Simulation summary

Crystal, System, Theory, Remark, ¹⁷O quadrupolar coupling constant C_Q [MHz], EFG asymmetry parameter η
reduced-density amorphous InGaZnO4 (ρ = 5.53 g cm⁻³), "O atom (bonded to 4 In; 3.35 Å from the defect) at an O vacancy holding one H (charge -1; as H on metal; the missing O was bonded to 2 In and 1 Zn; nearest metals Zn at 1.7 Å, In at 1.7 Å, In at 2.3 Å, Zn at 3.2 Å and In at 3.3 Å)", r2SCAN, "such values missed their lab check; a learned potential made the glass; metals trap two of the electrons, and in HSE06 such forms are almost never as stable as charge +1", -1.89, 0.42